{"formula": "amorphous Ga-Zn-O with Ga:Zn = 5:1", "case": "O atom (bonded to 3 Ga and 1 Zn; 3.89 Å from the defect) at interstitial H (charge -1; as H on metal; nearest metals Ga at 1.5 Å, Ga at 2.7 Å, Ga at 2.8 Å, Ga at 3.2 Å and Zn at 3.4 Å)", "xc": "LAK on r²SCAN geometries", "remark": "such values missed their lab check; a learned potential made the glass; usually not the lowest form at this charge; the sign means little, as η is near 1", "¹⁷O QCC (C_Q) [MHz]": 2.33}
{"formula": "reaction Ni(acac)* + H* → Ni* + Hacac* on Al-terminated NiAl(100)", "case": "Hacac: acetylacetone (enol), acac: acetylacetonate", "xc": "rev-vdW-DF2", "remark": "this method puts whole depositions too far uphill", "energy of reaction with all species adsorbed separately [eV]": 0.40}